First-principles data

Task: estimate the r²SCAN+rVV10//rev-vdW-DF2 result for the reaction Ir(EtCp)(cod)(g) + Al(CH3)3(g) → IrAl(s) + 18/7 cyclo[C(CCH2)CHCHCHCH](g) + 51/7 H2(g) (cod: 1,5-cyclooctadiene) (remark: this method missed its lab check, putting depositions too far uphill).
Answer: reaction energy without zero-point or thermal corrections 7.85 eV, ΔG at 200 °C with each gas at 1 bar 1.35 eV, ΔG at 300 °C with each gas at 1 bar 0.31 eV and ΔG at 400 °C with each gas at 1 bar -0.74 eV

Task: estimate the RPBE//rev-vdW-DF2 result for the reaction 5 MoO2Cl2(g) + 22 SiHCl3(g) → Mo5Si3(s) + 19 SiCl4(g) + H2(g) + 10 H2O(g) (remark: this method missed its lab check, putting depositions too far uphill).
Answer: reaction energy without zero-point or thermal corrections -4.52 eV, ΔG at 200 °C with each gas at 1 bar -3.00 eV, ΔG at 300 °C with each gas at 1 bar -2.97 eV and ΔG at 400 °C with each gas at 1 bar -2.93 eV